When a (100) slab of Y2Mo2Ge2C (thickness: approx. 9 Å, indexing: ordered cell) is calculated with BEEF-vdW, the average DOS within approximately ±0.2 eV of the Fermi level is 0.549 states/eV per atom.

We ran DFT (LDA) on InBiS2 (space group P2_1/m, No. 11) and found that its average DOS within approximately ±0.2 eV of the Fermi level is 0.158 states/eV per atom.

We ran WC on Ni7GaP2 (space group I4/mmm, No. 139) and found that its average DOS within approximately ±0.2 eV of the Fermi level is 0.531 states/eV per atom.

When ZrNbGa (100) (space group P4/nmm, No. 129) (7.6 Å thick layer) is calculated with DFT (PBEsol), the average DOS within approximately ±0.2 eV of the Fermi level is 0.918 states/eV per atom.

When a (110) slab of NiAlP (about 12 Å thick, orientation given in the ordered crystal's axes, with gallium in place of the outermost aluminum) is calculated with DFT (PBEsol), the average DOS within approximately ±0.2 eV of the Fermi level is 0.302 states/eV per atom.

We ran vdW-DF3-opt1 on Ca2GaSi (010) (space group Amm2, No. 38) (8.8 Å thick layer) and found that its average DOS within approximately ±0.2 eV of the Fermi level is 0.484 states/eV per atom.

We ran hybrid DFT (HSE06) on Ga (space group Cmcm, No. 63) and found that its average DOS within approximately ±0.2 eV of the Fermi level is 0.310 states/eV per atom and its average electron speed at the Fermi level is 15.08 10⁵ m/s.

When the (111) surface of VRu3 (space group Pm-3m) (13.0 Å film) is calculated with DFT (r2SCAN), the average DOS within approximately ±0.2 eV of the Fermi level is 1.041 states/eV per atom.

We ran r2SCAN+D3(BJ) on HfTaSnSe6 (space group Cm, No. 8) and found that its average DOS within approximately ±0.2 eV of the Fermi level is 0.235 states/eV per atom.

We ran vdW-DF3-opt2 on ScZr2Au6 (space group C2/m) and found that its average DOS within approximately ±0.2 eV of the Fermi level is 0.428 states/eV per atom.

We ran DFT (LDA) on the (110) surface of AuCuSi (space group F-43m) (8.1 Å film) (remark: doubtful) and found that its average DOS within approximately ±0.2 eV of the Fermi level is 0.273 states/eV per atom.

When the (11-20) surface of Sc2InSe (space group R-3m) (5.4 Å film) is calculated with DFT (r2SCAN), the average DOS within approximately ±0.2 eV of the Fermi level is 0.733 states/eV per atom.